Compound & Symmetry & Case & Method & Remark & Surface energy [J m-2] \\
\hline
Ti3Co4Be7Si & Fm-3m & (331) surface, no spin & r2SCAN meta-GGA & - & 2.81 \\
Ge5Te2S8 & P-4 & (110) surface & r2SCAN meta-GGA & perhaps lowered by a distortion & 0.20 \\
rhombohedral Ni$_3$Ga$_3$Ge$_2$ & R3m & (10-14) face, ISPIN = 1 & r2SCAN meta-GGA & - & 1.14 \\
orthorhombic Pt$_3$Ga$_2$GeSi$_3$ & Imm2 & (010) face & r2SCAN meta-GGA & - & 1.05 \\
Zr2Fe3Ni & P63/mmc & (20-21) surface & r2SCAN meta-GGA & - & 2.28 \\
orthorhombic Mg$_4$Co$_7$Ge & Amm2 & (001) face & r2SCAN meta-GGA & - & 1.45 \\
FeCo2Si3 & Cmmm & (131) surface & r2SCAN meta-GGA & - & 1.41 \\
orthorhombic Ti$_3$AgAu$_2$Al$_3$ & Cmcm & (021) face & r2SCAN meta-GGA & - & 1.42 \\
cubic TiIn$_{31}$P$_{32}$ & P-43m & (100) face & r²SCAN+rVV10 & - & 1.18 \\
tetragonal BaZn$_2$Al$_2$N$_4$ & P4/m & (120) face & r2SCAN meta-GGA & - & 1.12 \\
orthorhombic Li$_2$NbO$_3$ & Immm & (103) face & r2SCAN meta-GGA & - & 0.93 \\
TbNiIrAs2 & P4/nmm & (103) surface, no spin & r2SCAN meta-GGA & - & 1.04 \\
tetragonal Mg$_{27}$Cd$_8$SnTe$_{36}$ & P-4m2 & (111) face & r2SCAN meta-GGA & - & 0.45 \\
triclinic Mg$_5$Ta$_4$O$_{15}$ & P1 & (001) face & r2SCAN meta-GGA & - & 1.00 \\
monoclinic Y$_7$Ga$_{16}$Sb & Cm & (20-1) face & r2SCAN meta-GGA & - & 0.92 \\
hexagonal Hf$_4$Zr$_5$N$_{10}$ & P6$_3$/mmc & (0001) face & r2SCAN meta-GGA & - & 0.30 \\
trigonal Re$_3$B$_4$ & P-3m1 & (10-11) face & r2SCAN meta-GGA & - & 3.57 \\
tetragonal NiInSb$_2$ & I-42d & (112) face, ISPIN = 1 & r²SCAN+rVV10 & - & 0.40 \\
tetragonal gallium(III) sulfide & I4$_1$/amd & (001) face & r2SCAN meta-GGA & - & 0.21 \\
orthorhombic NaBTeO$_5$ & Pna2$_1$ & (100) face & r2SCAN meta-GGA & - & 0.92 \\
Cu3Au-type MgPt$_3$ & - & (111) face & DFT (PBEsol) & - & 1.74 \\
KBaRh3PtBi4 & P-1 & (001) surface & r²SCAN+rVV10 & - & 0.83 \\
CuAl3PN5 & C2221 & (130) surface & r2SCAN meta-GGA & may be polar & 2.39 \\
triclinic sodium molybdate & P-1 & (1-10) face & r2SCAN meta-GGA & - & 0.34 \\